First-principles data

Calculations on TaNbInC (P-3m1) with DFT (LDA) yield a V/N of 15.2 A^3/atom.

With DFT-r2SCAN, we obtain for Cs2NaLi3F6 (C2) an average distance d_avg from Na to the 5 nearest atoms of 2.221 angstrom and an average distance d_avg from Li to the 5 nearest atoms of 2.072 angstrom.

With DFT-r2SCAN, we obtain for WPt4Pd (Pmmm) a density of states within about 0.4 eV of the Fermi energy of 0.834 states/eV per atom.

Calculations on SrNiP (P-6m2) (lattice fixed to that of SrPtP) with DFT-PBEsol yield a density of states within about 0.2 eV of the Fermi energy of 0.768 states/eV per atom and an average band velocity magnitude at EF of 3.696 10⁵ m/s.

Calculations on WNbCu3Al3 (P4mm) with DFT-PBEsol yield a bulk modulus B0 of 157 GPa.

Calculations on MgTiIrZn (F-43m) with PBEsol+DMFT yield a maximum long-time d-shell magnetic moment in the paramagnetic phase of 0.213 μB, a maximum instantaneous local moment of a d shell of 1.656 μB and a QP mass enhancement of 1.135.

Calculations on L12 Pt3Sn (Pm-3m) with BEEF-vdW yield a density of states within about 0.2 eV of the Fermi energy of 0.312 states/eV per atom and an average band velocity magnitude at EF of 2.840 10⁵ m/s.

Calculations on ZnSnPAs (R3m) with MACE-MPA-0 (machine-learned potential) yield a V/N of 24.9 A^3/atom.

With DFT-HSE06, we obtain for In3Ge (I4/mmm) (lattice fixed to that of In3Sn) (remark: doubtful: it relaxed to a cell whose proportions differ from the given one's by over 8%) a computed bandgap of 0.00 eV.

Calculations on SrCd3C4N8 (R-3m) with DFT-HSE06 yield a computed bandgap of 3.48 eV.

With DFT (LDA), we obtain for Ca2ZnO3 (P-3m1) an electron effective mass m* of 0.39 m_0.

With Stillinger-Weber (force field), we obtain for Hg7S4Se3 (R3m) (remark: without LO-TO splitting) an ω_max(Γ) of 343 cm-1.

With r²SCAN+D3(BJ), we obtain for ordered Al2Se1.5S1.5 (Cm) (uniaxial strain ε = -1% along [001]) a lowest optical-branch frequency at the BZ center (negative for an imaginary mode) of 54.55 cm-1.

With DFT-r2SCAN, we obtain for Sc2MnIr2Sn (P-3m1) a density of states within about 0.2 eV of the Fermi energy of 0.353 states/eV per atom, a spin polarization ratio near the Fermi energy of 25.52 % and a largest local magnetic moment (spin contribution) of 4.117 μB.

With PET-OMAD-S (machine-learned potential), we obtain for MgHg2Pb2S5 (Imm2) a lowest optical-branch frequency at the BZ center (negative for an imaginary mode) of -37.39 cm-1.

Calculations on KCaBiI6 (P312) with MACE-MPA-0 (machine-learned potential) yield a lowest optical-branch frequency at the BZ center (negative for an imaginary mode) of 20.76 cm-1.

With SevenNet-l3i5 (machine-learned potential), we obtain for HfAs2 (P4/nmm) a modulus of rigidity (Hill average) of 36.83 GPa, an E_Hill of 99.15 GPa, a c11 of 163.9 GPa, a c12 of 81.39 GPa, a c13 of 70.73 GPa and a c33 of 192.2 GPa.

Calculations on rhombohedral BaTiO3 with GW (G0W0@PBE) yield a computed minimum direct band gap of 4.064 eV. Experiment gives BaTiO3 (tetragonal, P4mm) a smallest direct gap of 3.05 eV (single crystal, 298 K, from k^2 extrapolation, optical absorption edge).

Calculations on Ti2Ru3IrAl2 (I-4m2) with DFT-r2SCAN yield a ρ of 9.658 g/cm3, an average nearest-neighbor distance of 2.613 angstrom, a lattice parameter a of 4.273 angstrom, a lattice constant c of 12.15 angstrom and a ⟨dNN⟩ (Ir site, 8-fold coordination) of 2.631 angstrom.

Calculations on CdInPS (R3m) with r²SCAN0 yield a computed minimum direct band gap of 2.547 eV.

Calculations on AgNi5 (Pmmm) with DFT-PBEsol yield a density of states within about 0.2 eV of the Fermi energy of 1.581 states/eV per atom, a spin polarization ratio near the Fermi energy of -77.53 %, a modulus of rigidity (Hill average) of 77.75 GPa, an E_Hill of 205.8 GPa, a largest local magnetic moment (spin contribution) of 0.675 μB and a Hill-averaged Poisson ratio of 0.324.

With DFT-r2SCAN, we obtain for CMo2 (P-3m1) (+1.5% biaxial strain in the (10-10) plane) a density of states within about 0.2 eV of the Fermi energy of 0.491 states/eV per atom, an average band velocity magnitude at EF of 6.261 10⁵ m/s, a strain energy per atom of 9.673 meV/atom and a mean biaxial stress (tension positive) of 8.092 GPa.

Calculations on ordered NaMg0.5Zn0.5As (P-4m2) with DFT-HSE06 yield a computed bandgap of 1.06 eV.

Calculations on Nb4Ni (Fmmm) with DFT-HSE06 (remark: without LO-TO splitting) yield an ω_max(Γ) of 235 cm-1.

With r²SCAN0, we obtain for CuGaSe2 (Pm) (0.5 GPa) a computed bandgap of 1.84 eV. Experiment gives CuGaSe2 (chalcopyrite, I-42d) at ambient pressure a band gap of 1.68 eV (300 K).

With DFT-PBEsol, we obtain for Nb2CuCS2 (P3m1) (at 2.5 GPa) a density of states within about 0.2 eV of the Fermi energy of 0.279 states/eV per atom.

Calculations on B5N2P2As (R3m) with MACE-MPA-0 (machine-learned potential) yield a lowest optical-branch frequency at the BZ center (negative for an imaginary mode) of 120.4 cm-1.

With PET-OMAD-S+D3(BJ) (machine-learned potential), we obtain for ordered WSe0.75S0.25Te (Cm) an E_form of -0.34 eV/atom.

With TM, we obtain for AlGaS5 (I-4) an electron effective mass m* of 0.74 m_0.

Calculations on Pt2Zn2Sn (P-3m1) with SevenNet-0 (machine-learned potential) yield an E_form of -0.44 eV/atom.

Calculations on ordered Ba0.5Sr0.5O2 (Cmmm) ((100)-plane biaxial strain: +0.5%) with DFT-r2SCAN yield a lattice parameter a of 5.207 angstrom, a b of 6.797 angstrom, a lattice constant c of 5.247 angstrom, a ρ of 5.168 g/cm3, an average nearest-neighbor distance of 1.876 angstrom and a minimum distance from Sr to its nearest neighbors of 2.652 angstrom.

Calculations on Y2Fe2CSi2 (C2/m) (4.5 GPa) with DFT-r2SCAN yield a longest Y–X distance (X = first-shell neighbor) of 2.540 angstrom and a volume strain εV of -3.136 %.